Computed values

C10H10Fe (P21/c), at 1 GPa / HSE06+D3(BJ) / volume 8 Å³/atom
La2CoCuGe2 (P-6m2) / r2SCAN meta-GGA / energy of formation -0.6 eV/atom